Computed values

compound & case & method & remark & result \\
\hline
gaseous CoF4 & name: cobalt tetrafluoride & G0W0@ωB97X-D3(BJ)//ωB97X-D3(BJ) & not checked against measurements & E$_B$ of occupied level 1 (numbered from the HOMO, degenerate levels grouped) 14.8 eV; E$_B$ of occupied level 2 (numbered from the HOMO, degenerate levels grouped) 15.0 eV; E$_B$ of occupied level 3 (numbered from the HOMO, degenerate levels grouped) 15.8 eV; E$_B$ of occupied level 4 (numbered from the HOMO, degenerate levels grouped) 15.9 eV; E$_B$ of occupied level 5 (numbered from the HOMO, degenerate levels grouped) 16.1 eV; E$_B$ of occupied level 6 (numbered from the HOMO, degenerate levels grouped) 16.6 eV \\
gaseous SiH3 & name: silyl radical & G0W0@ωB97X-D3(BJ)//ωB97X-D3(BJ) & not checked against measurements & E$_B$ of occupied level 1 (numbered from the HOMO, degenerate levels grouped) 9.0 eV; E$_B$ of occupied level 2 (numbered from the HOMO, degenerate levels grouped) 13.0 eV; E$_B$ of occupied level 3 (numbered from the HOMO, degenerate levels grouped) 17.7 eV; E$_B$ of occupied level 4 (numbered from the HOMO, degenerate levels grouped) 18.3 eV \\
gaseous Si(NMe2)2(OMe) & name: bis(dimethylamido)(methoxo)silicon & G0W0@ωB97X-D3(BJ)//ωB97X-D3(BJ) & not checked against measurements & E$_B$ of occupied level 1 (numbered from the HOMO, degenerate levels grouped) 7.1 eV; E$_B$ of occupied level 2 (numbered from the HOMO, degenerate levels grouped) 8.7 eV; E$_B$ of occupied level 3 (numbered from the HOMO, degenerate levels grouped) 9.2 eV; E$_B$ of occupied level 4 (numbered from the HOMO, degenerate levels grouped) 10.9 eV; E$_B$ of occupied level 5 (numbered from the HOMO, degenerate levels grouped) 11.2 eV; E$_B$ of occupied level 6 (numbered from the HOMO, degenerate levels grouped) 11.4 eV \\
gaseous CoCl2(C2H4) & name: dichloro(ethylene)cobalt & G0W0@ωB97X-D3(BJ)//ωB97X-D3(BJ) & not checked against measurements & E$_B$ of occupied level 1 (numbered from the HOMO, degenerate levels grouped) 10.2 eV; E$_B$ of occupied level 2 (numbered from the HOMO, degenerate levels grouped) 10.5 eV; E$_B$ of occupied level 3 (numbered from the HOMO, degenerate levels grouped) 10.7 eV; E$_B$ of occupied level 4 (numbered from the HOMO, degenerate levels grouped) 10.8 eV; E$_B$ of occupied level 5 (numbered from the HOMO, degenerate levels grouped) 11.3 eV; E$_B$ of occupied level 6 (numbered from the HOMO, degenerate levels grouped) 11.5 eV \\
gaseous VMe4 & name: tetramethylvanadium & G0W0@ωB97X-D3(BJ)//ωB97X-D3(BJ) & not checked against measurements & E$_B$ of occupied level 1 (numbered from the HOMO, degenerate levels grouped) 7.9 eV; E$_B$ of occupied level 2 (numbered from the HOMO, degenerate levels grouped) 9.7 eV; E$_B$ of occupied level 3 (numbered from the HOMO, degenerate levels grouped) 9.9 eV; E$_B$ of occupied level 4 (numbered from the HOMO, degenerate levels grouped) 10.5 eV; E$_B$ of occupied level 5 (numbered from the HOMO, degenerate levels grouped) 13.5 eV; E$_B$ of occupied level 6 (numbered from the HOMO, degenerate levels grouped) 14.0 eV \\
gaseous CClBr2 & name: dibromochloromethyl radical & G0W0@ωB97X-D3(BJ)//ωB97X-D3(BJ) & not checked against measurements & E$_B$ of occupied level 1 (numbered from the HOMO, degenerate levels grouped) 8.5 eV; E$_B$ of occupied level 2 (numbered from the HOMO, degenerate levels grouped) 10.9 eV; E$_B$ of occupied level 3 (numbered from the HOMO, degenerate levels grouped) 11.1 eV; E$_B$ of occupied level 4 (numbered from the HOMO, degenerate levels grouped) 11.5 eV; E$_B$ of occupied level 5 (numbered from the HOMO, degenerate levels grouped) 11.8 eV; E$_B$ of occupied level 6 (numbered from the HOMO, degenerate levels grouped) 12.3 eV \\
gaseous Bi(NMe2)2 & name: bis(dimethylamido)bismuth & G0W0@ωB97X-D3(BJ)//ωB97X-D3(BJ) & not checked against measurements & E$_B$ of occupied level 1 (numbered from the HOMO, degenerate levels grouped) 6.7 eV; E$_B$ of occupied level 2 (numbered from the HOMO, degenerate levels grouped) 7.6 eV; E$_B$ of occupied level 3 (numbered from the HOMO, degenerate levels grouped) 7.9 eV; E$_B$ of occupied level 4 (numbered from the HOMO, degenerate levels grouped) 8.5 eV; E$_B$ of occupied level 5 (numbered from the HOMO, degenerate levels grouped) 9.0 eV; E$_B$ of occupied level 6 (numbered from the HOMO, degenerate levels grouped) 10.3 eV \\
gaseous [CuH]2 & name: copper monohydride dimer & G0W0@ωB97X-D3(BJ)//ωB97X-D3(BJ) & not checked against measurements & E$_B$ of occupied level 1 (numbered from the HOMO, degenerate levels grouped) 8.1 eV; E$_B$ of occupied level 2 (numbered from the HOMO, degenerate levels grouped) 9.3 eV; E$_B$ of occupied level 3 (numbered from the HOMO, degenerate levels grouped) 9.4 eV; E$_B$ of occupied level 4 (numbered from the HOMO, degenerate levels grouped) 9.6 eV; E$_B$ of occupied level 5 (numbered from the HOMO, degenerate levels grouped) 10.8 eV; E$_B$ of occupied level 6 (numbered from the HOMO, degenerate levels grouped) 11.5 eV \\
gaseous La(OMe) & name: methoxolanthanum & G0W0@ωB97X-D3(BJ)//ωB97X-D3(BJ) & not checked against measurements & E$_B$ of occupied level 1 (numbered from the HOMO, degenerate levels grouped) 5.3 eV; E$_B$ of occupied level 2 (numbered from the HOMO, degenerate levels grouped) 10.7 eV; E$_B$ of occupied level 3 (numbered from the HOMO, degenerate levels grouped) 14.5 eV; E$_B$ of occupied level 4 (numbered from the HOMO, degenerate levels grouped) 15.3 eV; E$_B$ of occupied level 5 (numbered from the HOMO, degenerate levels grouped) 21.4 eV; E$_B$ of occupied level 6 (numbered from the HOMO, degenerate levels grouped) 26.1 eV \\
gaseous WO2Me2 & name: dimethyldioxotungsten & G0W0@ωB97X-D3(BJ)//ωB97X-D3(BJ) & not checked against measurements & E$_B$ of occupied level 1 (numbered from the HOMO, degenerate levels grouped) 11.0 eV; E$_B$ of occupied level 2 (numbered from the HOMO, degenerate levels grouped) 11.2 eV; E$_B$ of occupied level 3 (numbered from the HOMO, degenerate levels grouped) 12.1 eV; E$_B$ of occupied level 4 (numbered from the HOMO, degenerate levels grouped) 12.5 eV; E$_B$ of occupied level 5 (numbered from the HOMO, degenerate levels grouped) 12.9 eV; E$_B$ of occupied level 6 (numbered from the HOMO, degenerate levels grouped) 13.4 eV \\
gaseous CH3 & name: methyl radical & G0W0@ωB97X-D3(BJ)//ωB97X-D3(BJ) & not checked against measurements & E$_B$ of occupied level 1 (numbered from the HOMO, degenerate levels grouped) 9.7 eV; E$_B$ of occupied level 2 (numbered from the HOMO, degenerate levels grouped) 15.1 eV; E$_B$ of occupied level 3 (numbered from the HOMO, degenerate levels grouped) 15.4 eV; E$_B$ of occupied level 4 (numbered from the HOMO, degenerate levels grouped) 21.9 eV; E$_B$ of occupied level 5 (numbered from the HOMO, degenerate levels grouped) 23.3 eV \\
gaseous IrO2Br & name: bromodioxoiridium & G0W0@ωB97X-D3(BJ)//ωB97X-D3(BJ) & not checked against measurements & E$_B$ of occupied level 1 (numbered from the HOMO, degenerate levels grouped) 10.2 eV; E$_B$ of occupied level 2 (numbered from the HOMO, degenerate levels grouped) 11.3 eV; E$_B$ of occupied level 3 (numbered from the HOMO, degenerate levels grouped) 11.5 eV; E$_B$ of occupied level 4 (numbered from the HOMO, degenerate levels grouped) 12.5 eV; E$_B$ of occupied level 5 (numbered from the HOMO, degenerate levels grouped) 13.1 eV; E$_B$ of occupied level 6 (numbered from the HOMO, degenerate levels grouped) 13.2 eV \\
gaseous MoClBr2 & name: dibromochloromolybdenum & G0W0@ωB97X-D3(BJ)//ωB97X-D3(BJ) & not checked against measurements & E$_B$ of occupied level 1 (numbered from the HOMO, degenerate levels grouped) 9.1 eV; E$_B$ of occupied level 2 (numbered from the HOMO, degenerate levels grouped) 9.7 eV; E$_B$ of occupied level 3 (numbered from the HOMO, degenerate levels grouped) 11.1 eV; E$_B$ of occupied level 4 (numbered from the HOMO, degenerate levels grouped) 11.4 eV; E$_B$ of occupied level 5 (numbered from the HOMO, degenerate levels grouped) 11.7 eV; E$_B$ of occupied level 6 (numbered from the HOMO, degenerate levels grouped) 12.1 eV \\
gaseous P(OEt)2 & name: diethoxophosphorus & G0W0@ωB97X-D3(BJ)//ωB97X-D3(BJ) & not checked against measurements & E$_B$ of occupied level 1 (numbered from the HOMO, degenerate levels grouped) 7.6 eV; E$_B$ of occupied level 2 (numbered from the HOMO, degenerate levels grouped) 10.1 eV; E$_B$ of occupied level 3 (numbered from the HOMO, degenerate levels grouped) 10.7 eV; E$_B$ of occupied level 4 (numbered from the HOMO, degenerate levels grouped) 11.1 eV; E$_B$ of occupied level 5 (numbered from the HOMO, degenerate levels grouped) 12.1 eV; E$_B$ of occupied level 6 (numbered from the HOMO, degenerate levels grouped) 12.1 eV \\
gaseous SiH3(NHtBu) & name: (tert-butylamino)silane & G0W0@ωB97X-D3(BJ)//ωB97X-D3(BJ) & - & E$_B$ of occupied level 1 (numbered from the HOMO, degenerate levels grouped) 9.1 eV; E$_B$ of occupied level 2 (numbered from the HOMO, degenerate levels grouped) 11.8 eV; E$_B$ of occupied level 3 (numbered from the HOMO, degenerate levels grouped) 12.2 eV; E$_B$ of occupied level 4 (numbered from the HOMO, degenerate levels grouped) 12.5 eV; E$_B$ of occupied level 5 (numbered from the HOMO, degenerate levels grouped) 12.9 eV; E$_B$ of occupied level 6 (numbered from the HOMO, degenerate levels grouped) 13.3 eV \\
gaseous AsN & name: arsenic mononitride & G0W0@ωB97X-D3(BJ)//ωB97X-D3(BJ) & - & E$_B$ of occupied level 1 (numbered from the HOMO, degenerate levels grouped) 11.4 eV; E$_B$ of occupied level 2 (numbered from the HOMO, degenerate levels grouped) 11.5 eV; E$_B$ of occupied level 3 (numbered from the HOMO, degenerate levels grouped) 16.8 eV \\
gaseous GeMeCl & name: chloro(methyl)germanium & G0W0@ωB97X-D3(BJ)//ωB97X-D3(BJ) & - & E$_B$ of occupied level 1 (numbered from the HOMO, degenerate levels grouped) 9.2 eV; E$_B$ of occupied level 2 (numbered from the HOMO, degenerate levels grouped) 11.6 eV; E$_B$ of occupied level 3 (numbered from the HOMO, degenerate levels grouped) 12.3 eV; E$_B$ of occupied level 4 (numbered from the HOMO, degenerate levels grouped) 14.6 eV; E$_B$ of occupied level 5 (numbered from the HOMO, degenerate levels grouped) 16.5 eV \\
gaseous Rh(iPr-amd)(C2H4) & name: (N,N'-diisopropylacetamidinato)(ethylene)rhodium & G0W0@ωB97X-D3(BJ)//ωB97X-D3(BJ) & not checked against measurements & E$_B$ of occupied level 1 (numbered from the HOMO, degenerate levels grouped) 6.8 eV; E$_B$ of occupied level 2 (numbered from the HOMO, degenerate levels grouped) 7.8 eV; E$_B$ of occupied level 3 (numbered from the HOMO, degenerate levels grouped) 7.9 eV; E$_B$ of occupied level 4 (numbered from the HOMO, degenerate levels grouped) 8.5 eV; E$_B$ of occupied level 5 (numbered from the HOMO, degenerate levels grouped) 9.6 eV; E$_B$ of occupied level 6 (numbered from the HOMO, degenerate levels grouped) 10.6 eV \\
gaseous PdMe2(PMe3) & name: dimethyl(trimethylphosphine)palladium & G0W0@ωB97X-D3(BJ)//ωB97X-D3(BJ) & not checked against measurements & E$_B$ of occupied level 1 (numbered from the HOMO, degenerate levels grouped) 7.5 eV; E$_B$ of occupied level 2 (numbered from the HOMO, degenerate levels grouped) 8.4 eV; E$_B$ of occupied level 3 (numbered from the HOMO, degenerate levels grouped) 8.6 eV; E$_B$ of occupied level 4 (numbered from the HOMO, degenerate levels grouped) 8.9 eV; E$_B$ of occupied level 5 (numbered from the HOMO, degenerate levels grouped) 10.5 eV; E$_B$ of occupied level 6 (numbered from the HOMO, degenerate levels grouped) 11.5 eV \\
gaseous MgCp(NHMe) & name: (cyclopentadienyl)(methylamido)magnesium & G0W0@ωB97X-D3(BJ)//ωB97X-D3(BJ) & - & E$_B$ of occupied level 1 (numbered from the HOMO, degenerate levels grouped) 7.8 eV \\
gaseous Rh(acac)(CO) & name: (acetylacetonato)(carbonyl)rhodium & G0W0@ωB97X-D3(BJ)//ωB97X-D3(BJ) & not checked against measurements & E$_B$ of occupied level 1 (numbered from the HOMO, degenerate levels grouped) 7.7 eV; E$_B$ of occupied level 2 (numbered from the HOMO, degenerate levels grouped) 8.1 eV; E$_B$ of occupied level 3 (numbered from the HOMO, degenerate levels grouped) 8.4 eV; E$_B$ of occupied level 4 (numbered from the HOMO, degenerate levels grouped) 9.2 eV; E$_B$ of occupied level 5 (numbered from the HOMO, degenerate levels grouped) 9.3 eV; E$_B$ of occupied level 6 (numbered from the HOMO, degenerate levels grouped) 10.6 eV \\
gaseous NbOCl & name: chlorooxoniobium & G0W0@ωB97X-D3(BJ)//ωB97X-D3(BJ) & not checked against measurements & E$_B$ of occupied level 1 (numbered from the HOMO, degenerate levels grouped) 8.0 eV; E$_B$ of occupied level 2 (numbered from the HOMO, degenerate levels grouped) 8.2 eV; E$_B$ of occupied level 3 (numbered from the HOMO, degenerate levels grouped) 11.3 eV; E$_B$ of occupied level 4 (numbered from the HOMO, degenerate levels grouped) 11.5 eV; E$_B$ of occupied level 5 (numbered from the HOMO, degenerate levels grouped) 11.8 eV; E$_B$ of occupied level 6 (numbered from the HOMO, degenerate levels grouped) 12.1 eV \\
gaseous GeF4(OH2) & name: aquatetrafluorogermanium & G0W0@ωB97X-D3(BJ)//ωB97X-D3(BJ) & - & E$_B$ of occupied level 1 (numbered from the HOMO, degenerate levels grouped) 14.4 eV; E$_B$ of occupied level 2 (numbered from the HOMO, degenerate levels grouped) 14.9 eV; E$_B$ of occupied level 3 (numbered from the HOMO, degenerate levels grouped) 15.5 eV; E$_B$ of occupied level 4 (numbered from the HOMO, degenerate levels grouped) 16.0 eV; E$_B$ of occupied level 5 (numbered from the HOMO, degenerate levels grouped) 16.7 eV; E$_B$ of occupied level 6 (numbered from the HOMO, degenerate levels grouped) 17.7 eV \\
gaseous V(OMe) & name: methoxovanadium & G0W0@ωB97X-D3(BJ)//ωB97X-D3(BJ) & not checked against measurements & E$_B$ of occupied level 1 (numbered from the HOMO, degenerate levels grouped) 6.8 eV; E$_B$ of occupied level 2 (numbered from the HOMO, degenerate levels grouped) 7.8 eV; E$_B$ of occupied level 3 (numbered from the HOMO, degenerate levels grouped) 8.0 eV; E$_B$ of occupied level 4 (numbered from the HOMO, degenerate levels grouped) 10.2 eV; E$_B$ of occupied level 5 (numbered from the HOMO, degenerate levels grouped) 10.6 eV; E$_B$ of occupied level 6 (numbered from the HOMO, degenerate levels grouped) 14.5 eV \\